Crystal	Space group	System	Functional	Remark	Result
LiAgIn2S4	I-4	-	r²SCAN+rVV10	-	volume 23.4 Å³/atom
LiNi2O4	P4_332, #212	-	Meep, on r²SCAN+U with the gap of HSE06	-	polarization extinction ratio (PER) of the wire grid at 365 nm 12.4 dB; wire-grid polarizer transmittance at 365 nm 78 %
(NO)(PF6)	P213	-	r²SCAN+rVV10	-	mass per unit volume 2.67 g/cc; formation energy ΔE_cp relative to the most competing phases 15 meV per atom; crystal binding energy relative to isolated atoms 3.96 eV per atom
KPt2In(112)	I-42d, #122	-	r²SCAN+rVV10	perhaps lowered by a distortion	surface energy 0.11 J m⁻²
Ba3O	P6_3/mcm, #193	-	r²SCAN+rVV10	-	mass per unit volume 4.18 g/cc; formation energy ΔE_cp relative to the most competing phases 62 meV per atom; crystal binding energy relative to isolated atoms 3.74 eV per atom; N(E_F) 0.84 per eV per atom
CsPrS2	R-3m, #166	-	DD-RSH-CAM	4f levels left out	computed DD-RSH-CAM minimum direct gap minus fundamental gap 0.39 eV
Cu3Ge18O32	Cm, #8	wavelength: 555, thickness: 200	r2SCAN	-	b* (yellowness/blueness) -1; chroma √(a*² + b*²) 6; solar absorption efficiency of a flat surface 78 %; visible light transmission (VLT) at 200 nm film thickness 6 %; width of the hyperbolic energy window 0.00 eV; polarization contrast in reflectance at 555 nm 14 points
LuTaN2	P6_3/mmc, #194	-	r²SCAN, harmonic	-	lowest optical phonon frequency ω_opt(Γ) in r2SCAN (< 0 if imaginary) 87 1/cm; r2SCAN frequency of the highest-lying Γ phonon before the LO-TO correction 677 1/cm; minimum r2SCAN phonon frequency at cell-doubling zone-boundary points (negative if imaginary) 54 1/cm; r2SCAN most negative phonon frequency (0 if no imaginary modes) 0 1/cm; maximum phonon wavenumber at the r2SCAN level 677 1/cm; average phonon frequency (r2SCAN) 359 1/cm